Computed values

* W(110), with half a layer of O in threefold hollows (2×1), reaction MoOCl4 → MoOCl3* + Cl*, 1.13 nm² cell, gas at 10 Pa: transition-state theory on optB88-vdW//r2SCAN+rVV10 (remark: r2SCAN+rVV10 missed its lab check on sticking probabilities; a structure isn't fully relaxed; includes a rearrangement of the surface; with estimated vibrations) log10 of the net rate per site in s⁻¹ at 150 °C, for this reaction in the absence of competing ones 4.2, log10 of the net rate per site in s⁻¹ at 250 °C, for this reaction in the absence of competing ones 4.2, log10 of the net rate per site in s⁻¹ at 350 °C, for this reaction in the absence of competing ones 4.1, log10 of the net rate per site in s⁻¹ at 450 °C, for this reaction in the absence of competing ones 4.1
* amorphous HfO2 surface with an OH density of 6.7 nm⁻², reaction O-H* + HfCp(NMe2)3 → O-Hf(C5H5)(NMe2)2* + HNMe2 (HfCp(NMe2)3 = (cyclopentadienyl)tris(dimethylamido)hafnium) at a full inhibitor layer of 1-octanethiol (bound by OctSH + OH* → C8H17S* + H2O; 4.2 per nm²), less one molecule per cell,, 1.19 nm² supercell, gas pressure 10 Pa: transition-state theory on ωB97M-V//r2SCAN+rVV10 (remark: not checked against measurements; a spectator ligand has slipped on or left its metal; a surface atom is drawn up, over an unknown barrier; from a constrained structure, not a true saddle; one patch of a glass that a learned potential made; the separated products may be too high; the top may be a constrained point on the way into the layer; with estimated vibrations) log10 of the net rate per site in s⁻¹ at 150 °C, for this reaction in the absence of competing ones -21.1, log10 of the net rate per site in s⁻¹ at 250 °C, for this reaction in the absence of competing ones -18.4, log10 of the net rate per site in s⁻¹ at 350 °C, for this reaction in the absence of competing ones -16.6
* clean Ru(0001) surface, reaction Ru(acac)3 → Ru(acac)2* + acac* (Ru(acac)3 = tris(acetylacetonato)ruthenium) at a full inhibitor layer of butanethiol (bound by BuSH → C4H9S* + ½ H2; 5.7 per nm²), 1.57 nm² supercell, gas pressure 10 Pa: transition-state theory on optB88-vdW//r2SCAN+rVV10 (remark: not checked against measurements; a surface atom is drawn up, over an unknown barrier; from a constrained structure, not a true saddle; the final products' energy is unknown; with estimated vibrations) log10 of the net rate per site in s⁻¹ at 150 °C, for this reaction in the absence of competing ones -73.5, log10 of the net rate per site in s⁻¹ at 250 °C, for this reaction in the absence of competing ones -60.9, log10 of the net rate per site in s⁻¹ at 350 °C, for this reaction in the absence of competing ones -52.2
* bare Pt(111), reaction Ru(tmm)(CO)3 → C7H5O3Ru* + H* (by C-H scission; Ru(tmm)(CO)3 = tricarbonyl(trimethylenemethane)ruthenium) at a full inhibitor layer of pyridine (bound by pyridine → C5H4N* + ½ H2; 4.2 per nm²), less one molecule per cell,, 1.67 nm² cell, gas at 10 Pa: transition-state theory on optB88-vdW//r2SCAN+rVV10 (remark: not checked against measurements; from a constrained structure, not a true saddle; the inhibitors move aside, over an unknown barrier; the rate leaves out the wait in a deeper state, so may be far too fast; the top may be a constrained point on the way into the layer; with estimated vibrations) log10 of the net rate per site in s⁻¹ at 150 °C, for this reaction in the absence of competing ones -8.0, log10 of the net rate per site in s⁻¹ at 250 °C, for this reaction in the absence of competing ones -6.8, log10 of the net rate per site in s⁻¹ at 350 °C, for this reaction in the absence of competing ones -5.9